First-principles data

compound, case, functional, remark, initial-state Zn 1s binding-energy shift (relative to its element's mean in the defect-free film) [eV], initial-state Zn 1s binding-energy shift (relative to the same atom without the defect) [eV]
am-InGaZnO₄, "Zn atom (bonded to 4 O; 3.06 Å from the defect) at an O vacancy (charge +2; the missing O was bonded to 3 In and 1 Ga; nearest metals Ga at 2.1 Å, In at 2.3 Å, In at 2.4 Å, In at 2.5 Å and Zn at 3.1 Å)", DFT (r2SCAN), "not checked against measurements; a learned potential made the glass; includes a lasting rearrangement of the glass; without the cell's charged background, about 0.2 eV higher per unit of positive charge; with the core hole its sign may differ", -0.12, -0.17